* Pt2Ga3 deposited on 4H-SiC(000-1): r2SCAN with HSE06 band edges (remark: this method failed its lab check) n-SBH 1.29 eV, p-SBH 1.84 eV
* NbC on GaN(000-1): r2SCAN interfacial energy σ -0.13 J m-2